Calculations on Ge2 O6 V1 (space group C2/c, monoclinic) with r2SCAN+U yield a V local moment of 0.80 Bohr magnetons.
With r2SCAN+rVV10, we obtain for Pa1 Rb2 Se6 U2 (space group C2/m, monoclinic) a Pa local moment of 1.09 Bohr magnetons and a U local moment of 2.59 Bohr magnetons.
With r²SCAN, we obtain for Mn3 Ni8 Sc1 (space group P3m1, trigonal) a Sc local moment of -0.18 Bohr magnetons.
Calculations on Br6 Ce1 In2 Li1 (space group P2₁/c, monoclinic) with r2SCAN+U yield a Ce local moment of 1.01 Bohr magnetons.
With r²SCAN, we obtain for Cs3EuF7 (space group Cm) a Eu local moment of 5.48 Bohr magnetons.
With r2SCAN+U+rVV10, we obtain for Br2 Cl3 Mo1 (space group P1̄, triclinic) a Mo local moment of 0.87 Bohr magnetons.
With r2SCAN+rVV10, we obtain for Ce1 Cl5 S2 (space group P1, triclinic) a Ce local moment of 0.99 Bohr magnetons.
Calculations on Cu1 Fe4 Zr1 (space group F4̄3m, cubic) with r²SCAN yield a Zr local moment of -0.59 Bohr magnetons and a Fe local moment of 2.57 Bohr magnetons.
With r2SCAN+U, we obtain for PbFeMo2O8 (space group C2/m) a Fe local moment of 3.48 Bohr magnetons.
Calculations on Ta3 Ti1 (space group Fm3̄m, cubic) with r²SCAN yield a Ti local moment of 0.74 Bohr magnetons.
With r²SCAN, we obtain for Cu1 Si1 Th1 (space group P6̄m2, hexagonal) a Th local moment of 0.17 Bohr magnetons.
Calculations on C₆H₁₂CuN₆O₁₀ (space group P1̄, triclinic) with r2SCAN+U+rVV10 yield a Cu local moment of 0.74 Bohr magnetons.